- C₆H₄BCl₃N₂Se (space group C2/m, no. 12), at p = 6 GPa: r2SCAN+D3(BJ) effective mass of electrons 2.33 m0
- cerium cobalt nickel nitride Ce₂CoNiN (space group P4/mmm, no. 123): DFT (LDA) density of states within about 0.2 eV of the Fermi energy 2.367 states/eV per atom, maximum site-projected spin moment 0.000 Bohr magnetons
- Ta-Rh-Au-Zn compound TaRhAuZn (space group I4̄m2, no. 119): DFT (r2SCAN) density of states within about 0.2 eV of the Fermi energy 0.929 states/eV per atom, average electron speed at the Fermi level 2.357 10⁵ m/s
- Ta-Rh compound Ta₅Rh (space group Cmmm, no. 65): DFT (LDA) density of states within about 0.2 eV of the Fermi energy 0.743 states/eV per atom
- VF5 (space group P4/n): r2SCAN+D3(BJ) a 6.000 Å, cell length c 4.295 Å, mass density 3.135 g/cc, mean NN distance 1.732 Å
- WInOI₄ (space group C2/m, no. 12): r2SCAN+rVV10 (remark: doubtful: the average over energy may be far from the value at the Fermi level itself, and can even change the other way) density of states within about 0.2 eV of the Fermi energy 0.514 states/eV per atom
- calcium scandium hafnium oxide CaSc₂HfO₆ (space group P6̄m2, no. 187): DFT-PBEsol ΔEf -3.2 eV atom⁻¹
- Cd₂Hg₄S₃Se₃ (space group P3m1, no. 156): DFT-PBEsol elastic stiffness coefficient c44 12.72 GPa, Voigt-Reuss-Hill Poisson ratio ν_VRH 0.375, aggregate compressional wave velocity VP 3.290 km/s, S-wave velocity of the polycrystalline material 1.473 km/s, θD from elastic constants 164.9 K